With DFT-PBE, we obtain for Mn$_{2}$BiCl (No. 187) an atomic volume of 23.8 Å³ per atom.

Calculations on ordered Zr$_{0.25}$Ti$_{0.75}$O$_{2}$ (No. 21) (+0.8% (010) biaxial strain) with DFT-PBE yield an atomic volume of 12.4 Å³ per atom.